Simulation summary

## cyclo[CH(CH<sub>3</sub>)CH<sub>2</sub>CH<sub>2</sub>CH<sub>2</sub>CH<sub>2</sub>]_ads → cyclo[C(CH<sub>3</sub>)CH<sub>2</sub>CH<sub>2</sub>CH<sub>2</sub>CH<sub>2</sub>]_ads + H_ads at the ruthenium (0001) surface
rev-vdW-DF2 results
remark: not checked against measurements
ΔE of reaction with adsorbates at infinite separation: 0.01 eV